Q: What does HSE give for ruthenium incorporated on the yttrium sublattice (Ru<sub>Y</sub>) in YAG (yttrium aluminium garnet) (remark: less sure for a partly filled d or f shell; the host's gap may be too narrow)?
A: The transition level above valence band (-1/-2) is 5.39 eV and the transition level below conduction band (-1/-2) is 0.91 eV.

Task: estimate the r2SCAN+rVV10 result for interstitial Fe inside the layer in free-standing monolayer 2H-WSe2 (remark: the same atoms are lower as another defect; such values missed their lab check).
Answer: transition level above valence band (+2/+1) -0.56 eV, transition level below conduction band (+2/+1) 2.26 eV, transition level relative to the vacuum level (+2/+1) -5.90 eV, transition level above valence band (+1/0) 0.55 eV, transition level below conduction band (+1/0) 1.15 eV and transition level relative to the vacuum level (+1/0) -4.80 eV

Task: estimate the HSE result for germanium incorporated on the phosphorus sublattice (Ge<sub>P</sub>) in InP (indium monophosphide) (energetically preferred configuration in each charge state).
Answer: transition level above valence band (0/-1) 0.26 eV, pressure coefficient of the transition level's height above the valence band (0/-1) -5 meV/GPa and pressure coefficient of the transition level's depth below the conduction band (0/-1) 94 meV/GPa
Measurements on InP (zincblende, F-43m) find a defect level above the valence band of 210 meV (for Ge, deep acceptor).

Q: What does HSE give for N_S (inner site) in free-standing monolayer TiS<sub>3</sub> (remark: such values missed their lab check)?
A: The transition level above valence band (+1/0) is 0.13 eV, the transition level below conduction band (+1/0) is 0.96 eV, the transition level relative to the vacuum level (+1/0) is -5.64 eV, the transition level above valence band (0/-1) is 0.65 eV, the transition level below conduction band (0/-1) is 0.45 eV and the transition level relative to the vacuum level (0/-1) is -5.12 eV.

Task: estimate the DD-RSH-CAM result for an interstitial carbon atom (C<sub>i</sub>) in zinc-blende cadmium monosulfide [F-43m] (remark: a lower state may be missing; this method missed its lab check).
Answer: transition level above valence band (+4/+3) 0.57 eV, transition level below conduction band (+4/+3) 2.11 eV, transition level above valence band (+3/+1) 1.29 eV, transition level below conduction band (+3/+1) 1.39 eV, transition level above valence band (+1/0) 1.86 eV and transition level below conduction band (+1/0) 0.82 eV

Task: estimate the DD-r2SCAN result for chromium incorporated on the silicon sublattice (Cr<sub>Si</sub>) in 4H-carborundum (at the k site of Si, total magnetic moment 2 μ_B for q = 0 and 3 μ_B for q = -1).
Answer: transition level above valence band (0/-1) 2.50 eV and transition level below conduction band (0/-1) 1.00 eV
Measurements on SiC (4H, P63mc) find a defect level below the conduction band of 0.18 eV (for Cr, acceptor) and a defect level below the conduction band of 0.74 eV (for Cr, acceptor, deep Cr3 level, DLTS).

Q: What does HSE give for an interstitial nickel atom (Ni<sub>i</sub>) in trigonal tellurium (remark: an unsure finite-size correction; a lower state may be missing; spin-orbit coupling matters here, and is left out; less sure for a partly filled d or f shell; this method missed its lab check)?
A: The transition level above valence band (+1/0) is 0.49 eV and the transition level below conduction band (+1/0) is 0.23 eV.

Task: estimate the dielectric-dependent range-separated hybrid r2SCAN result for P replacing one S atom in isolated 1L puckered SnS (remark: such values missed their lab check).
Answer: transition level above valence band (+1/0) 1.08 eV, transition level below conduction band (+1/0) 2.00 eV, transition level relative to the vacuum level (+1/0) -4.59 eV, transition level above valence band (0/-1) 1.15 eV, transition level below conduction band (0/-1) 1.94 eV and transition level relative to the vacuum level (0/-1) -4.52 eV

Q: What does HSE give for O replacing one S atom in isolated 1L puckered GeS (remark: the defect holds the carrier little better than the perfect sheet does; the same atoms are lower as another defect; such values missed their lab check)?
A: The transition level above valence band (+2/0) is -0.73 eV, the transition level below conduction band (+2/0) is 3.19 eV and the transition level relative to the vacuum level (+2/0) is -6.33 eV.

Task: estimate the r2SCAN+rVV10 on r2SCAN geometries result for an extra Pb atom in amorphous Al2O3 (mean over cells' lowest sites) (remark: not checked against measurements; a learned potential made the glass; inside a band).
Answer: transition level above valence band (+4/+2) -0.40 eV

Task: estimate the r²SCAN result for N on O's site in amorphous In-Zn oxide (In:Zn = 5:1) (mean over sites) (remark: a learned potential made the glass; not checked against measurements, and a related check on crystals missed).
Answer: transition level above valence band (+1/-1) 0.87 eV

Q: What does r2SCAN with HSE06 band edges give for an interstitial carbon atom (C<sub>i</sub>) in ZrO<sub>2</sub> (zirconium(IV) oxide) [Pca2<sub>1</sub>] (remark: a lower state may be missing; the host's gap may be too narrow)?
A: The transition level above valence band (-1/-2) is 3.71 eV and the transition level below conduction band (-1/-2) is 1.79 eV.

Q: What does HSE give for As on Mo's site in 2H-MoS2 [P63/mmc] (remark: a charge may not be stable; this method missed its lab check)?
A: The transition level above valence band (-1/-2) is 1.43 eV and the transition level below conduction band (-1/-2) is 0.02 eV.

Task: estimate the DD-RSH-CAM result for boron incorporated on the antimony sublattice (B<sub>Sb</sub>) in orthorhombic diantimony triselenide [Pnma] (substitutional on Wyckoff letter c (multiplicity 4), selenium coordination number 6, mean neighbour distance 2.95 Å) (remark: a charge may not be stable; a lower state may be missing).
Answer: transition level above valence band (0/-2) 1.27 eV and transition level below conduction band (0/-2) 0.14 eV

Q: What does DD-RSH-CAM give for zinc incorporated on the lithium sublattice (Zn<sub>Li</sub>) in ferroelectric lithium metaniobate (remark: this method missed its lab check)?
A: The transition level above valence band (+1/0) is 5.27 eV and the transition level below conduction band (+1/0) is 1.02 eV.

Q: What does DD-RSH-CAM give for interstitial Ta in In4AsP3 [P-43m] (an ordered alloy) (remark: a lower state may be missing; spin-orbit coupling matters here, and is left out; less sure for a partly filled d or f shell; a charge may not be stable; an unsure finite-size correction; this method missed its lab check)?
A: The transition level above valence band (+5/+4) is 0.22 eV and the transition level below conduction band (+5/+4) is 0.96 eV.

Q: What does DD-RSH-CAM give for an interstitial chromium atom (Cr<sub>i</sub>) in β-trisilicon tetranitride (remark: a lower state may be missing; less sure for a partly filled d or f shell; this method missed its lab check)?
A: The transition level above valence band (+2/+1) is 2.62 eV, the transition level below conduction band (+2/+1) is 4.26 eV, the transition level above valence band (+1/-1) is 6.02 eV and the transition level below conduction band (+1/-1) is 0.86 eV.

Task: estimate the HSE result for Zn on Al's site in InAl7N8 [Cm] (an ordered alloy, on the 4b site with 4 N neighbours at a mean 1.90 Å) (remark: the host's gap may be too narrow; not checked against measurements).
Answer: transition level above valence band (0/-1) 0.89 eV and transition level below conduction band (0/-1) 3.66 eV

Q: What does G0W0@r2SCAN + r2SCAN relaxation energies give for gold incorporated on the gallium sublattice (Au<sub>Ga</sub>) in alpha-gallium sesquioxide [R-3c] (remark: spin-orbit coupling matters here, and is left out; less sure for a partly filled d or f shell; the host's gap may be too narrow; not converged with the cell's size; not checked against measurements)?
A: The transition level above valence band (+2/+1) is 2.01 eV and the transition level above valence band (-1/-2) is 3.76 eV.

Q: What does DD-RSH-CAM give for sodium incorporated on the indium sublattice (Na<sub>In</sub>) in ordered In<sub>0.75</sub>Al<sub>0.25</sub>As [P-43m] (alloy with ordered site occupancies) (remark: spin-orbit coupling matters here, and is left out; may be too deep; a charge may not be stable; a less sure level)?
A: The transition level above valence band (+2/0) is 0.02 eV and the transition level below conduction band (+2/0) is 1.14 eV.

Q: What does dielectric-dependent range-separated hybrid r2SCAN give for Ge_In defect in a free-standing InSe monolayer (remark: such values missed their lab check)?
A: The transition level above valence band (+1/0) is 2.13 eV, the transition level below conduction band (+1/0) is 1.05 eV, the transition level relative to the vacuum level (+1/0) is -4.82 eV, the transition level above valence band (0/-1) is 2.59 eV, the transition level below conduction band (0/-1) is 0.59 eV and the transition level relative to the vacuum level (0/-1) is -4.35 eV.

Q: What does r2SCAN with HSE06 band edges give for Mo on Al's site in alpha-AlF3 [R-3c] (remark: less sure for a partly filled d or f shell; an unsure finite-size correction; the host's gap may be too narrow)?
A: The transition level above valence band (+2/+1) is 2.47 eV and the transition level below conduction band (+2/+1) is 8.05 eV.

Q: What does HSE give for the magnesium-vacancy pair (Mg<sub>In</sub>–V<sub>O</sub>) in bixbyite diindium trioxide (energetically preferred configuration in each charge state) (remark: its two charges lie on unlike sites or axes; not checked against measurements)?
A: The transition level above valence band (+2/+1) is 0.18 eV, the pressure coefficient of the transition level's height above the valence band (+2/+1) is -5 meV/GPa and the pressure coefficient of the transition level's depth below the conduction band (+2/+1) is 42 meV/GPa.

Q: What does HSE give for silver incorporated on the hafnium sublattice (Ag<sub>Hf</sub>) in baddeleyite-type hafnium(IV) oxide (energetically preferred configuration in each charge state) (remark: not checked against measurements)?
A: The transition level above valence band (-2/-3) is 2.95 eV, the pressure coefficient of the transition level's height above the valence band (-2/-3) is 34 meV/GPa and the pressure coefficient of the transition level's depth below the conduction band (-2/-3) is -34 meV/GPa.

Q: What does r2SCAN+rVV10 + spin-orbit coupling give for an adatom of Pt on free-standing monolayer 1T-PtSe2 (remark: such values missed their lab check)?
A: The transition level above valence band (+1/0) is 0.08 eV, the transition level below conduction band (+1/0) is 1.32 eV, the transition level relative to the vacuum level (+1/0) is -5.67 eV, the transition level above valence band (0/-1) is 1.30 eV, the transition level below conduction band (0/-1) is 0.09 eV and the transition level relative to the vacuum level (0/-1) is -4.45 eV.

Task: estimate the DD-RSH-CAM result for Zr on Li's site in ferroelectric LiTaO3 [R3c] (remark: less sure for a partly filled d or f shell).
Answer: transition level above valence band (+3/+1) 5.76 eV and transition level below conduction band (+3/+1) 0.87 eV

Q: What does DD-RSH-CAM give for beryllium incorporated on the aluminum sublattice (Be<sub>Al</sub>) in ordered Ga<sub>0.125</sub>Al<sub>0.875</sub>N [Cm] (ordered alloy, Wyckoff position 4b, coordinated by 4 N at an average distance of 1.89 Å) (remark: this method missed its lab check)?
A: The transition level above valence band (0/-1) is 1.66 eV and the transition level below conduction band (0/-1) is 4.32 eV.

Task: estimate the r2SCAN+rVV10 + spin-orbit coupling result for freestanding monolayer h-BN with OH at the N site (remark: one charge is never the lowest in HSE06 (negative U); such values missed their lab check).
Answer: transition level above valence band (+2/+1) -0.80 eV, transition level relative to the vacuum level (+2/+1) -6.84 eV, transition level above valence band (+1/0) -0.52 eV and transition level relative to the vacuum level (+1/0) -6.57 eV

Task: estimate the G0W0@r2SCAN + r2SCAN relaxation energies result for Rh on Ge's site in zinc-blende GeSi [F-43m] (remark: less sure for a partly filled d or f shell; not converged with the cell's size; not checked against measurements).
Answer: transition level above valence band (+1/0) 0.40 eV and transition level above valence band (0/-1) 0.86 eV

Task: estimate the HSE result for rhenium incorporated on the gallium sublattice (Re<sub>Ga</sub>) in GaAs (gallium monoarsenide) (remark: spin-orbit coupling matters here, and is left out; less sure for a partly filled d or f shell).
Answer: transition level above valence band (+1/0) 0.25 eV and transition level below conduction band (+1/0) 1.11 eV

Task: estimate the r2SCAN+rVV10 on r2SCAN geometries result for an interstitial Co atom in organosilicate glass (SiCOH) with a single methyl group per Si (ensemble mean over amorphous models, lowest-energy site in each) (remark: not checked against measurements; the glass is a bond-switching model).
Answer: transition level above valence band (+2/+1) 1.13 eV, transition level above valence band (+1/0) 3.54 eV and transition level above valence band (0/-1) 4.50 eV

Task: estimate the HSE result for Cu on Zr's site in free-standing monolayer 1T-ZrS2 (remark: the defect holds the carrier little better than the perfect sheet does; a charge is only barely stable; such values missed their lab check).
Answer: transition level above valence band (+2/+1) 0.09 eV, transition level below conduction band (+2/+1) 1.97 eV and transition level relative to the vacuum level (+2/+1) -7.02 eV